Within hybrid DFT (HSE06), monoclinic Na2KPO3S (#8) (-0.5% biaxial strain in the (001) plane) is found to have a calculated minimum direct band gap of 5.716 eV.
When SiC (3C, F-43m) is measured, the smallest direct gap is 5.8 eV (X5v-X1c critical point transition, assigned with band calculation, reflectivity). tetragonal silicon carbide (#136) was studied in B1WC, where its calculated minimum direct band gap equals 3.872 eV and its E − E(P63mc) equals 93.72 meV per atom.